Calculated properties

formula & case & functional & remark & result \\
\hline
two-atom system of uncharged H and Na in free space & lowest electronic state found, head-on collision, by centre-of-mass energy & scalar-relativistic r2SCAN & not checked against measurements & distance of closest approach (at 1 eV) 1.191 Å; distance of closest approach (at 3 eV) 1.057 Å; distance of closest approach (at 10 eV) 0.797 Å; distance of closest approach (at 30 eV) 0.521 Å; distance of closest approach (at 100 eV) 0.3239 Å; distance of closest approach (at 300 eV) 0.1961 Å \\
two-atom system of uncharged K and Ta in free space & lowest electronic state found, head-on collision, by centre-of-mass energy & scalar-relativistic MP2 & not checked against measurements & distance of closest approach (at 300 eV) 0.837 Å; distance of closest approach (at 1000 eV) 0.602 Å \\
two-atom system of uncharged Ti and Ga in free space & lowest electronic state found, head-on collision, by centre-of-mass energy & scalar-relativistic ωB97M-V & not checked against measurements & distance of closest approach (at 1 eV) 1.979 Å; distance of closest approach (at 3 eV) 1.814 Å; distance of closest approach (at 10 eV) 1.537 Å; distance of closest approach (at 30 eV) 1.270 Å; distance of closest approach (at 100 eV) 0.991 Å; distance of closest approach (at 300 eV) 0.743 Å \\
an isolated pair of neutral Na and Rb atoms & lowest electronic state found, head-on collision, by centre-of-mass energy & scalar-relativistic ωB97M-V & not checked against measurements & distance of closest approach (at 1 eV) 2.253 Å; distance of closest approach (at 3 eV) 1.947 Å; distance of closest approach (at 10 eV) 1.598 Å; distance of closest approach (at 30 eV) 1.286 Å; distance of closest approach (at 100 eV) 0.942 Å; distance of closest approach (at 300 eV) 0.698 Å \\
two-atom system of uncharged Co and Ir in free space & lowest electronic state found, head-on collision, by centre-of-mass energy & scalar-relativistic PBE0 & not checked against measurements; lacks spin-orbit coupling, which matters here & distance of closest approach (at 1 eV) 1.714 Å; distance of closest approach (at 3 eV) 1.642 Å; distance of closest approach (at 10 eV) 1.486 Å; distance of closest approach (at 30 eV) 1.294 Å; distance of closest approach (at 100 eV) 1.064 Å \\
two-atom system of uncharged Br and Re in free space & lowest electronic state found, head-on collision, by centre-of-mass energy & scalar-relativistic MP2 & not checked against measurements & distance of closest approach (at 300 eV) 0.924 Å; distance of closest approach (at 1000 eV) 0.682 Å; distance of closest approach (at 3000 eV) 0.505 Å \\
two-atom system of uncharged Si and Tc in free space & lowest electronic state found, head-on collision, by centre-of-mass energy & scalar-relativistic PBE0 & not checked against measurements & distance of closest approach (at 1 eV) 1.656 Å; distance of closest approach (at 3 eV) 1.592 Å; distance of closest approach (at 10 eV) 1.452 Å; distance of closest approach (at 30 eV) 1.252 Å; distance of closest approach (at 100 eV) 1.000 Å; distance of closest approach (at 300 eV) 0.761 Å \\
two-atom system of uncharged Ar and Rb in free space & lowest electronic state found, head-on collision, by centre-of-mass energy & scalar-relativistic CCSD(T) & not checked against measurements & distance of closest approach (at 1 eV) 2.513 Å; distance of closest approach (at 3 eV) 2.193 Å; distance of closest approach (at 10 eV) 1.830 Å; distance of closest approach (at 30 eV) 1.476 Å; distance of closest approach (at 100 eV) 1.094 Å; distance of closest approach (at 300 eV) 0.806 Å \\
two-atom system of uncharged Mn and Y in free space & lowest electronic state found, head-on collision, by centre-of-mass energy & scalar-relativistic CCSD(T) & not checked against measurements; less sure, as one determinant describes the pair poorly & distance of closest approach (at 1 eV) 2.059 Å; distance of closest approach (at 3 eV) 1.740 Å \\
two-atom system of uncharged N and In in free space & lowest electronic state found, head-on collision, by centre-of-mass energy & scalar-relativistic LDA & not checked against measurements & distance of closest approach (at 1000 eV) 0.4432 Å; distance of closest approach (at 3000 eV) 0.2849 Å \\
two-atom system of uncharged Ni and Ta in free space & lowest electronic state found, head-on collision, by centre-of-mass energy & scalar-relativistic CCSD(T) & not checked against measurements; less sure, as one determinant describes the pair poorly & distance of closest approach (at 300 eV) 0.847 Å \\
two-atom system of uncharged Ar and Pb in free space & lowest electronic state found, head-on collision, by centre-of-mass energy & scalar-relativistic PBE0 & not checked against measurements; lacks spin-orbit coupling, which matters here & distance of closest approach (at 1 eV) 2.382 Å; distance of closest approach (at 3 eV) 2.107 Å; distance of closest approach (at 10 eV) 1.784 Å; distance of closest approach (at 30 eV) 1.483 Å; distance of closest approach (at 100 eV) 1.155 Å \\
two-atom system of uncharged Ne and Kr in free space & lowest electronic state found, head-on collision, by centre-of-mass energy & scalar-relativistic ωB97M-V & the same calculation in r2SCAN missed its lab check on noble gases' repulsion below 80 eV & distance of closest approach (at 1 eV) 2.204 Å; distance of closest approach (at 3 eV) 1.911 Å; distance of closest approach (at 10 eV) 1.567 Å; distance of closest approach (at 30 eV) 1.218 Å; distance of closest approach (at 100 eV) 0.898 Å; distance of closest approach (at 300 eV) 0.676 Å \\
two-atom system of uncharged Y and Ag in free space & lowest electronic state found, head-on collision, by centre-of-mass energy & scalar-relativistic CCSD(T) & not checked against measurements; less sure, as one determinant describes the pair poorly & distance of closest approach (at 30 eV) 1.437 Å \\
two-atom system of uncharged S and Ag in free space & lowest electronic state found, head-on collision, by centre-of-mass energy & scalar-relativistic r2SCAN & not checked against measurements & distance of closest approach (at 1 eV) 1.739 Å; distance of closest approach (at 3 eV) 1.656 Å; distance of closest approach (at 10 eV) 1.487 Å; distance of closest approach (at 30 eV) 1.270 Å; distance of closest approach (at 100 eV) 1.012 Å; distance of closest approach (at 300 eV) 0.793 Å \\
two-atom system of uncharged Sc and Re in free space & lowest electronic state found, head-on collision, by centre-of-mass energy & scalar-relativistic LDA & not checked against measurements; lacks spin-orbit coupling, which matters here & distance of closest approach (at 1 eV) 1.583 Å; distance of closest approach (at 3 eV) 1.531 Å; distance of closest approach (at 10 eV) 1.419 Å; distance of closest approach (at 30 eV) 1.262 Å; distance of closest approach (at 100 eV) 1.045 Å \\
two-atom system of uncharged Ni and Zr in free space & lowest electronic state found, head-on collision, by centre-of-mass energy & scalar-relativistic MP2 & not checked against measurements; less sure, as one determinant describes the pair poorly & distance of closest approach (at 100 eV) 1.003 Å \\
two-atom system of uncharged F and La in free space & lowest electronic state found, head-on collision, by centre-of-mass energy & scalar-relativistic Hartree-Fock & not checked against measurements & distance of closest approach (at 1 eV) 1.527 Å; distance of closest approach (at 3 eV) 1.474 Å; distance of closest approach (at 10 eV) 1.341 Å; distance of closest approach (at 30 eV) 1.159 Å; distance of closest approach (at 100 eV) 0.937 Å; distance of closest approach (at 300 eV) 0.727 Å \\
two-atom system of uncharged Cr and W in free space & lowest electronic state found, head-on collision, by centre-of-mass energy & scalar-relativistic LDA & not checked against measurements; lacks spin-orbit coupling, which matters here & distance of closest approach (at 1 eV) 1.474 Å; distance of closest approach (at 3 eV) 1.438 Å; distance of closest approach (at 10 eV) 1.352 Å; distance of closest approach (at 30 eV) 1.220 Å; distance of closest approach (at 100 eV) 1.026 Å \\
two-atom system of uncharged N and As in free space & lowest electronic state found, head-on collision, by centre-of-mass energy & scalar-relativistic r2SCAN & not checked against measurements & distance of closest approach (at 1 eV) 1.278 Å; distance of closest approach (at 3 eV) 1.240 Å; distance of closest approach (at 10 eV) 1.149 Å; distance of closest approach (at 30 eV) 1.010 Å; distance of closest approach (at 100 eV) 0.799 Å; distance of closest approach (at 300 eV) 0.580 Å \\
two-atom system of uncharged Ge and Sn in free space & lowest electronic state found, head-on collision, by centre-of-mass energy & scalar-relativistic CCSD(T) & not checked against measurements & distance of closest approach (at 1 eV) 1.902 Å; distance of closest approach (at 3 eV) 1.798 Å; distance of closest approach (at 10 eV) 1.609 Å; distance of closest approach (at 30 eV) 1.381 Å; distance of closest approach (at 100 eV) 1.117 Å; distance of closest approach (at 300 eV) 0.891 Å \\
two-atom system of uncharged Co and Cd in free space & lowest electronic state found, head-on collision, by centre-of-mass energy & scalar-relativistic ωB97M-V & not checked against measurements & distance of closest approach (at 1000 eV) 0.610 Å; distance of closest approach (at 3000 eV) 0.4377 Å \\
two-atom system of uncharged Sc and Sr in free space & lowest electronic state found, head-on collision, by centre-of-mass energy & scalar-relativistic CCSD(T) & not checked against measurements; less sure, as one determinant describes the pair poorly & distance of closest approach (at 1 eV) 2.670 Å; distance of closest approach (at 3 eV) 2.195 Å \\
two-atom system of uncharged V and Lu in free space & lowest electronic state found, head-on collision, by centre-of-mass energy & scalar-relativistic CCSD(T) & not checked against measurements & distance of closest approach (at 10 eV) 1.509 Å; distance of closest approach (at 30 eV) 1.295 Å; distance of closest approach (at 100 eV) 1.042 Å; distance of closest approach (at 300 eV) 0.830 Å; distance of closest approach (at 1000 eV) 0.615 Å; distance of closest approach (at 3000 eV) 0.4429 Å \\